DFT results

According to r2SCAN, ZnSiO₃ (R3m, rhombohedral) has an a-axis lattice constant of 3.128 Å and a cell length c of 16.62 Å.

At the PBEsol level, rhodium substituting for gallium (RhGa) (2-fold site) in FeGa₃ (P4₂/mnm, tetragonal) (1 in 24) shows an a-axis lattice constant of 6.204 Å, a cell length c of 6.370 Å, a doped-site bond distance d_avg, averaged over the 2 nearest neighbours of 2.552 Å and a relative change in volume per atom of -0.516 %.

At the PBEsol level, FePd₅Sb (P4/mmm, tetragonal) shows an a-axis lattice constant of 3.914 Å and a cell length c of 7.317 Å.

According to r2SCAN, Ti₄WAl₂C₃ (R3m, rhombohedral) has an a-axis lattice constant of 3.045 Å and a cell length c of 48.30 Å.

According to r2SCAN, iron substituting for cobalt (FeCo) in CoPt₄ (I4/mmm, tetragonal) (1 in 5) has an a-axis lattice constant of 2.727 Å, a cell length c of 19.62 Å, a doped-site bond distance d_avg, averaged over the 12 nearest neighbours of 2.672 Å and a relative change in volume per atom of 0.415 %.

At the PBEsol level, a (100)-oriented film of CdHgS₂ (about 10 Å thick ({110} on the underlying cubic axes)) shows an a-axis lattice constant of 4.141 Å, a length of lattice vector b of 11.67 Å, an average nearest-neighbor distance of 2.487 Å and a z_max − z_min of the atomic positions of 8.632 Å.

According to HSE06, Rb₂PtC₄N₄ (C2/c, monoclinic) has an a-axis lattice constant of 7.751 Å, a length of lattice vector b of 11.14 Å and a cell length c of 11.29 Å.

According to PBEsol, Ga substituting for In (site 3 of 3) in In7Te10 (R32) (1 in 14) has an a-axis lattice constant of 14.79 Å, a cell length c of 18.84 Å, a doped-site bond distance d_avg, averaged over the 4 nearest neighbours of 2.644 Å and a relative change in volume per atom of -1.047 %.